{"compound": "W3TaSe8 (tungsten tantalum selenide)", "space_group": "P-6m2", "method": "r2SCAN+D3(BJ)", "electronic DOS in a window of about ±0.4 eV centered on the Fermi energy [states/eV per atom]": 0.204}